Simulation summary

intermetallic Zr$_{2}$MnZn [P4/mmm] | DFT-LDA | formation enthalpy: -0.15 eV atom⁻¹
Hf4N [Cmce] | r2SCAN meta-GGA | mean atomic volume: 18.4 Å^3/atom
orthorhombic GeS, +1.8% shear strain between [100] and [010] | r2SCAN+rVV10 | electron band mass: 0.29 m₀
intermetallic VIr [Pm-3m] | r2SCAN meta-GGA | mass density: 14.26 g/cc | nearest-neighbor distance averaged over all atoms: 2.640 Å | lattice parameter a: 3.048 Å | mean bond length between the V site and its 8 nearest neighbours: 2.640 Å